Calculated properties

r2SCAN meta-GGA run on orthorhombic Ir2Si3 (space group Pca21, no. 29) finished: magnetic moment = 0.00 μB per atom
r2SCAN meta-GGA run on orthorhombic TiTaC (space group Pmn21, no. 31) finished: density = 9.87 g/cm³, cohesive energy = 7.44 eV/atom, states at Fermi level = 0.362 per eV per atom
r2SCAN meta-GGA run on trigonal AgZnAlO3 (space group P3, no. 143) finished: density = 6.12 g/cm³, energy above competing phases = 36 meV/atom, cohesive energy = 4.71 eV/atom, states at Fermi level = 0.05 per eV per atom
r2SCAN meta-GGA run on tetragonal MgNi2Pd5 (space group P4/mmm, no. 123) finished: largest atomic moment = 1.02 μB, magnetisation = 0.30 T, size of the spin polarisation at Fermi level = 60 %, lead of parallel spins over the best other order = 13 meV per magnetic atom
r2SCAN meta-GGA run on Co7H (space group R-3m) finished: magnetic moment = 1.56 μB per atom
r2SCAN meta-GGA run on monoclinic Ca3RuO5 (space group Cc, no. 9) finished: formation energy = -2.53 eV per atom
r2SCAN meta-GGA run on In3B4 (space group C2/m) finished: density = 5.54 g/cm³, cohesive energy = 4.52 eV/atom, states at Fermi level = 0.17 per eV per atom
r2SCAN meta-GGA run on orthorhombic SnGe2Si (space group Pna21, no. 33) finished: magnetic moment = 0.00 μB per atom
r2SCAN meta-GGA run on tetragonal Sr2MgWO6 (space group I4/m, no. 87) finished: volume = 12.4 Å³ per atom
r2SCAN+U run on cubic Ni2SnO4 (space group Fd-3m, no. 227) finished: formation energy = -1.48 eV per atom
r2SCAN+rVV10 run on monoclinic InGaSb2 (space group C2/m, no. 12) finished: density = 5.54 g/cm³, energy above competing phases = 175 meV/atom, cohesive energy = 2.85 eV/atom, states at Fermi level = 0.03 per eV per atom
r2SCAN meta-GGA run on YScAl2O6 (space group Pmc21) finished: density = 4.83 g/cm³, energy above competing phases = 41 meV/atom, cohesive energy = 6.82 eV/atom
r2SCAN meta-GGA run on tetragonal Cd2MnO4 (space group I4/mmm, no. 139) finished: shear modulus = 71.7 GPa, Young's modulus = 190 GPa
r2SCAN+U run on cubic SrCr3O4 (space group Pm-3n, no. 223) finished: shear modulus = 84 GPa, Young's modulus = 213 GPa
r2SCAN+U+rVV10 run on rhombohedral Ni2O(OH)2 (space group R-3m, no. 166) finished: shear modulus = 59 GPa, Young's modulus = 147 GPa
r2SCAN+rVV10 run on monoclinic MoMn2As2 (space group C2/m, no. 12) finished: density = 7.49 g/cm³, cohesive energy = 4.15 eV/atom, states at Fermi level = 0.42 per eV per atom